DFT results

Ru3CoNi2Al6 (space group Amm2), Au_Ru center (next to 8 Al, 2 Co, 1 Ni and 3 Ru), 1-in-6 replacement; WC (remark: doubtful: it includes the strain energy of another functional's geometry); substitution energy: 0.58 eV
MgCd2SSe2 (space group P3m1), Bi_Se center (next to 3 Cd and 3 Mg), 1-in-18 replacement; HSE06 (remark: doubtful: it includes the strain energy of another functional's geometry); substitution energy: 3.20 eV
BaW4O12 (space group Im-3m), P substituting for O, 1 in 24; HSE06; substitution energy: 6.64 eV
Cu3AsS4 (space group P-43m), Ir substituting for Cu, 1 in 12; optB88-vdW (remark: doubtful: it includes the strain energy of another functional's geometry); substitution energy: 1.14 eV
Mg3Zn5S5Se3 (space group Pm), Cl_Se center (site 3 of 3), 1-in-6 replacement; r2SCAN+rVV10; substitution energy: 1.41 eV
ordered Cd0.75Hg0.25S (space group P-43m), Al_Hg center, 1-in-4 replacement; TPSS (remark: doubtful: it includes the strain energy of another functional's geometry); substitution energy: -1.62 eV
Ti2TeSe6, Po_Te center in a sheet, 1-in-5 replacement; r2SCAN; substitution energy: -0.20 eV
L21 ErCu2In, Ge_In center, 1-in-8 replacement; r2SCAN; substitution energy: 0.21 eV
ZnGa8Al2 (space group Cmmm), Sn_Al center, 1-in-6 replacement; MACE-MPA-0 (machine-learned potential) (remark: doubtful: it relaxed to a cell whose proportions differ from the given one's by over 8%); substitution energy: 0.14 eV
Ti3Ta3Ge4 (space group C2), Si_Ge center (site 2 of 3), 1-in-12 replacement; HSE06; substitution energy: -0.50 eV
Bi2CuO4 (space group P4/ncc), Mo substituting for Bi, 1 in 8; PBEsol (remark: not the ground state); substitution energy: -0.84 eV
LaSc2Ga2 (space group I4/mmm), Nb substituting for Sc, 1 in 10; r2SCAN; substitution energy: 0.86 eV
LaCuO3 (space group R-3c), Cl_O center, 1-in-24 replacement; r2SCAN+D3(BJ)-ATM (remark: doubtful); substitution energy: 2.14 eV
Sr3In11 (space group C2/m), La_Sr center (12-fold site), 1-in-6 replacement; PBEsol; substitution energy: -0.15 eV
Pd3Ni3In14 (space group R3m), Pt_Ni center, 1-in-6 replacement; PBEsol; substitution energy: -0.92 eV
Mo4SSe2Te5 (space group Cm), N_Se center (site 2 of 2), 1-in-4 replacement; LDA (remark: doubtful: it includes the strain energy of another functional's geometry); substitution energy: 0.78 eV
Ta2WMoSe8 (space group P3m1), P_Se center (site 1 of 8), 1-in-24 replacement; rVV10; substitution energy: 1.20 eV
Ca2Pt2Sn (space group C2/m), As_Sn center, 1-in-6 replacement; r2SCAN; substitution energy: -0.29 eV
fluorite-type platinum dialuminide, Zn_Pt center, 1-in-8 replacement; PBEsol; substitution energy: 2.43 eV
Li3TaO4 (lithium orthotantalate) (space group P2/c), N_O center (5-fold site), 1-in-16 replacement; r2SCAN (remark: doubtful: it includes the strain energy of another functional's geometry); substitution energy: 5.47 eV
TiAl2 (space group Cmmm), Mn substituting for Ti, 1 in 12; r2SCAN; substitution energy: 0.95 eV
BaAg2SnS3Se (space group P1), Cu_Ag center (site 2 of 2), 1-in-8 replacement; PBEsol; substitution energy: -0.03 eV
Ag2TeSe4 (space group Pbam), vanadium replacing Te, 1-in-4 replacement; r2SCAN+rVV10 (remark: doubtful: it includes the strain energy of another functional's geometry); substitution energy: -2.57 eV
In5Al2N3As4 (space group R3m), Sn_In center (site 5 of 5), 1-in-15 replacement; PBEsol; substitution energy: 0.15 eV